Computed values

SnGe (space group P3m1), As substituting for Ge (site 2 of 3), 1 in 12 by LDA -> energy of substitution 0.22 eV
ZrWN2 (space group P3), Ti substituting for Zr (3-fold site), 1 in 9 by AM05 (remark: doubtful: it includes the strain energy of another functional's geometry) -> energy of substitution 0.04 eV
ordered Sc0.8Al0.2N (space group R-3m, No. 166), C on the N site (CN) (site 3 of 3), 1 of 20 replaced by GGA-PBE (remark: doubtful: it includes the strain energy of another functional's geometry) -> energy of substitution 3.79 eV
zinc-blende GaAs (space group F-43m), Al substituting for Ga, 1 in 16 by PET-OMat-S (machine-learned potential) -> energy of substitution -0.29 eV
Zr3Ge3N8 (space group R3), O substituting for N (next to 3 Ge), 1 in 16 by GGA-PBEsol (remark: doubtful: it includes the strain energy of another functional's geometry) -> energy of substitution -1.43 eV
MoSSe (space group P3m1, No. 156), In on the Mo site (InMo) (site 1 of 4), 1 of 12 replaced by PBE+D3(BJ) -> energy of substitution 4.42 eV
ordered WS1.5Se0.5 (space group P3m1, No. 156), Te on the S site (TeS) (site 3 of 3), 1 of 12 replaced by LDA (remark: doubtful: it includes the strain energy of another functional's geometry) -> energy of substitution 1.52 eV
Zr3GeO8 (space group I-42m, No. 121), Lu on the Zr site (LuZr) (4-fold site), 1 of 6 replaced by PET-OMat-S (machine-learned potential) -> energy of substitution 1.73 eV
SnGe2SeTe2 (space group P3m1, No. 156), S on the Se site (SSe), 1 of 4 replaced by PW91 (remark: doubtful: it includes the strain energy of another functional's geometry) -> energy of substitution 0.09 eV
CaZn2Sb2 (space group P-3m1, No. 164), Si on the Sb site (SiSb), 1 of 12 replaced by GGA-PBEsol -> energy of substitution 0.63 eV
CeCu2Ge2 (space group I4/mmm, No. 139), Sb on the Ge site (SbGe), 1 of 10 replaced by PET-OMat-S (machine-learned potential) -> energy of substitution 0.33 eV
magnesium cadmium zinc oxide (Mg2CdZnO4) (space group #25), zinc-site boron, 1 out of 4 by GGA-PBEsol -> energy of substitution 0.30 eV